Calculated properties

When O bound to a monovacancy in osmium (P6_3/mmc) (O next to 3 Os) is calculated with RPBE on rescaled r²SCAN geometries (remark: not checked against measurements), the binding energy of interstitial O to the vacancy (positive if they attract, without zero-point energy) is 3.45 eV and the binding energy of interstitial O to the vacancy (positive if they attract, with zero-point energy from r2SCAN) is 3.48 eV. We ran r²SCAN on O trapped at a vacancy in Ag (Fm-3m) (O next to 4 Ag) (remark: not checked against measurements) and found that its binding energy of interstitial O to the vacancy (positive if they attract, without zero-point energy) is 0.41 eV and its binding energy of interstitial O to the vacancy (positive if they attract, with zero-point energy) is 0.43 eV. We ran r²SCAN+rVV10 on rescaled r²SCAN geometries on O trapped at a vacancy of Al in CoAl (Pm-3m) (O next to 1 Co and 4 Al, one Co atom moved from its own site to a site of Al) (remark: not checked against measurements; run without spin, though r2SCAN would give the crystal moments; run without spin, though it lies lower with spin) and found that its binding energy of interstitial O to the vacancy (positive if they attract, without zero-point energy) is 1.96 eV and its binding energy of interstitial O to the vacancy (positive if they attract, with zero-point energy from r2SCAN) is 1.96 eV. We ran PBEsol on rescaled r²SCAN geometries on O bound to the Al vacancy in ruthenium monoaluminide (Pm-3m) (O next to 2 Al and 2 Ru, one Ru atom moved from its own site to a site of Al) (remark: not checked against measurements; the lone vacancy reconstructs, with one Ru atom moved from its own site to a site of Al) and found that its binding energy of interstitial O to the vacancy (positive if they attract, without zero-point energy) is 0.97 eV and its binding energy of interstitial O to the vacancy (positive if they attract, with zero-point energy from r2SCAN) is 0.99 eV. We ran r²SCAN on O trapped at a vacancy of Ru in Ru2Al3 (I4/mmm) (O next to 5 Al) (remark: not checked against measurements) and found that its binding energy of interstitial O to the vacancy (positive if they attract, without zero-point energy) is 2.68 eV and its binding energy of interstitial O to the vacancy (positive if they attract, with zero-point energy) is 2.70 eV. We ran r²SCAN+rVV10 on rescaled r²SCAN geometries on O trapped at a vacancy of Ni in Ni2Al3 (P-3m1) (O next to 4 Al) (remark: not checked against measurements) and found that its binding energy of interstitial O to the vacancy (positive if they attract, without zero-point energy) is 1.09 eV and its binding energy of interstitial O to the vacancy (positive if they attract, with zero-point energy from r2SCAN) is 1.09 eV. When O bound to the Al vacancy in nickel monoaluminide (Pm-3m) (O next to 4 Al and 1 Ni, one Ni atom moved from its own site to a site of Al) is calculated with RPBE on rescaled r²SCAN geometries (remark: not checked against measurements; the lone vacancy reconstructs, with one Ni atom moved from its own site to a site of Al), the binding energy of interstitial O to the vacancy (positive if they attract, without zero-point energy) is 1.35 eV and the binding energy of interstitial O to the vacancy (positive if they attract, with zero-point energy from r2SCAN) is 1.37 eV. We ran PBEsol on rescaled r²SCAN geometries on O trapped at a vacancy of Si in TiSi2 (Cmcm) (the lowest of the inequivalent Si sites, O next to 1 Si and 2 Ti) (remark: not checked against measurements) and found that its binding energy of interstitial O to the vacancy (positive if they attract, without zero-point energy) is 1.16 eV and its binding energy of interstitial O to the vacancy (positive if they attract, with zero-point energy from r2SCAN) is 1.18 eV.